Q: What does r²SCAN+rVV10 give for Sc2TeS2 [Immm, no. 71]?
A: The average QTAIM atomic volume of Sc is 10.6 Å³, the average QTAIM atomic volume of Te is 44.8 Å³ and the average QTAIM atomic volume of S is 29.1 Å³.

Task: estimate the r²SCAN+U shifted to the HSE06 gap result for BaTiF5 [C2/c].
Answer: refractive index extrapolated to infinite wavelength 1.45, electronic dielectric constant 2.12, real part of the complex refractive index at 589 nm 1.46, optical anisotropy Δn in the long-wavelength limit 0.038, birefringence Δn at 589 nm 0.040 and Abbe number 70